{"formula": "solid Ti(OCH2tBu)2(C6H6NO)2 (C6H6NO has SMILES [O-]Cc1ccccn1)", "case": "Cc molecular solid, Z(prim) = 2", "xc": "rev-vdW-DF2", "mean r(Ti–O) [Å]": 1.895, "mean r(Ti–N) [Å]": 2.256, "shortest intermolecular O···H distance [Å]": 2.44, "shortest intermolecular C···H distance [Å]": 2.78, "shortest nonbonded H...H distance between molecules [Å]": 2.25, "shortest intermolecular Ti···C distance [Å]": 4.17}